First-principles data

r²SCAN predicts that orthorhombic intermetallic YV2Co10 (#71) has a ⟨V_Bader⟩(Y) of 13.8 Å3, a ⟨V_Bader⟩(V) of 10.4 Å3 and a ⟨V_Bader⟩(Co) of 12.6 Å3. r²SCAN predicts that tetragonal intermetallic AgAu5Zn (#123) has a ⟨V_Bader⟩(Ag) of 15.2 Å3, a ⟨V_Bader⟩(Au) of 19.7 Å3 and a ⟨V_Bader⟩(Zn) of 11.0 Å3. r2SCAN+rVV10 gives Cs2HfI4Br2 (C2/m) a ⟨V_Bader⟩(Cs) of 39.2 Å3, a ⟨V_Bader⟩(Hf) of 13.5 Å3, a ⟨V_Bader⟩(I) of 48.2 Å3 and a ⟨V_Bader⟩(Br) of 38.7 Å3. r²SCAN predicts that monoclinic intermetallic La3Pt4Zn7 (#12) has a ⟨V_Bader⟩(La) of 20.7 Å3, a ⟨V_Bader⟩(Pt) of 25.0 Å3 and a ⟨V_Bader⟩(Zn) of 15.1 Å3. r²SCAN gives orthorhombic intermetallic MnFe5 (#65) a ⟨V_Bader⟩(Mn) of 11.9 Å3 and a ⟨V_Bader⟩(Fe) of 12.4 Å3. r2SCAN+U gives CuZn2WO6 (P21/c) a ⟨V_Bader⟩(Cu) of 9.8 Å3, a ⟨V_Bader⟩(Zn) of 9.2 Å3, a ⟨V_Bader⟩(W) of 8.4 Å3 and a ⟨V_Bader⟩(O) of 11.5 Å3. r²SCAN gives monoclinic AlLiSi2O6 (#14) a ⟨V_Bader⟩(Li) of 3.3 Å3, a ⟨V_Bader⟩(Al) of 3.2 Å3, a ⟨V_Bader⟩(Si) of 2.7 Å3 and a ⟨V_Bader⟩(O) of 14.1 Å3. r²SCAN gives orthorhombic Cu5Au6Ge (copper gold germanide) (#65) a ⟨V_Bader⟩(Cu) of 11.1 Å3, a ⟨V_Bader⟩(Au) of 18.4 Å3 and a ⟨V_Bader⟩(Ge) of 14.0 Å3. r²SCAN gives orthorhombic intermetallic V5MoCr6 (#65) a ⟨V_Bader⟩(V) of 11.4 Å3, a ⟨V_Bader⟩(Mo) of 17.1 Å3 and a ⟨V_Bader⟩(Cr) of 13.5 Å3. r2SCAN+U gives NiIn(BO3)2 (P-1) a ⟨V_Bader⟩(Ni) of 7.6 Å3, a ⟨V_Bader⟩(In) of 11.3 Å3, a ⟨V_Bader⟩(B) of 1.5 Å3 and a ⟨V_Bader⟩(O) of 12.0 Å3. r2SCAN+rVV10 gives tetragonal Mg4MnSe5 (magnesium manganese selenide) (#82) a ⟨V_Bader⟩(Mg) of 6.8 Å3, a ⟨V_Bader⟩(Mn) of 15.5 Å3 and a ⟨V_Bader⟩(Se) of 43.1 Å3. r²SCAN gives monoclinic Ag2CoCr2S6 (silver cobalt chromium sulfide) (#12) a ⟨V_Bader⟩(Ag) of 25.9 Å3, a ⟨V_Bader⟩(Co) of 8.9 Å3, a ⟨V_Bader⟩(Cr) of 9.3 Å3 and a ⟨V_Bader⟩(S) of 22.4 Å3. r²SCAN predicts that ScNiPt2 (I4/mmm) has a ⟨V_Bader⟩(Sc) of 9.2 Å3, a ⟨V_Bader⟩(Ni) of 12.1 Å3 and a ⟨V_Bader⟩(Pt) of 19.4 Å3. r²SCAN gives monoclinic Pd8ZnSe2 (palladium zinc selenide) (#8) a ⟨V_Bader⟩(Pd) of 16.1 Å3, a ⟨V_Bader⟩(Zn) of 12.0 Å3 and a ⟨V_Bader⟩(Se) of 15.6 Å3. r2SCAN+rVV10 predicts that Fr3RhCl6 (C2/m) has a ⟨V_Bader⟩(Fr) of 44.0 Å3, a ⟨V_Bader⟩(Rh) of 13.2 Å3 and a ⟨V_Bader⟩(Cl) of 32.3 Å3. r2SCAN+rVV10 predicts that triclinic CsSeS (#2) has a ⟨V_Bader⟩(Cs) of 38.6 Å3, a ⟨V_Bader⟩(Se) of 31.7 Å3 and a ⟨V_Bader⟩(S) of 33.0 Å3. r²SCAN predicts that rhombohedral intermetallic SrCa2Pd7Pt2 (#166) has a ⟨V_Bader⟩(Sr) of 17.3 Å3, a ⟨V_Bader⟩(Ca) of 13.6 Å3, a ⟨V_Bader⟩(Pd) of 19.9 Å3 and a ⟨V_Bader⟩(Pt) of 20.1 Å3. r2SCAN+rVV10 predicts that orthorhombic RaPuS3 (radium plutonium sulfide) (#62) has a ⟨V_Bader⟩(Ra) of 31.3 Å3, a ⟨V_Bader⟩(Pu) of 18.4 Å3 and a ⟨V_Bader⟩(S) of 30.6 Å3. r²SCAN predicts that orthorhombic intermetallic ScTiIr (#62) has a ⟨V_Bader⟩(Sc) of 11.3 Å3, a ⟨V_Bader⟩(Ti) of 11.0 Å3 and a ⟨V_Bader⟩(Ir) of 32.1 Å3. r²SCAN predicts that monoclinic intermetallic Sr2ZnAl2 (#12) has a ⟨V_Bader⟩(Sr) of 22.1 Å3, a ⟨V_Bader⟩(Zn) of 27.7 Å3 and a ⟨V_Bader⟩(Al) of 33.0 Å3. r2SCAN+U gives triclinic InV2O6 (indium vanadium oxide) (#2) a ⟨V_Bader⟩(In) of 11.9 Å3, a ⟨V_Bader⟩(V) of 6.7 Å3 and a ⟨V_Bader⟩(O) of 13.0 Å3. r²SCAN predicts that monoclinic intermetallic Sr2Ag3Al (#8) has a ⟨V_Bader⟩(Sr) of 20.5 Å3, a ⟨V_Bader⟩(Ag) of 29.9 Å3 and a ⟨V_Bader⟩(Al) of 21.4 Å3. r2SCAN+rVV10 predicts that orthorhombic Fr2Ag2ZrTe4 (francium silver zirconium telluride) (#21) has a ⟨V_Bader⟩(Fr) of 43.1 Å3, a ⟨V_Bader⟩(Ag) of 24.6 Å3, a ⟨V_Bader⟩(Zr) of 16.8 Å3 and a ⟨V_Bader⟩(Te) of 45.4 Å3. r2SCAN+rVV10 predicts that monoclinic In2BiSbTe4 (#10) has a ⟨V_Bader⟩(Bi) of 27.9 Å3, a ⟨V_Bader⟩(In) of 26.0 Å3, a ⟨V_Bader⟩(Sb) of 27.1 Å3 and a ⟨V_Bader⟩(Te) of 37.3 Å3.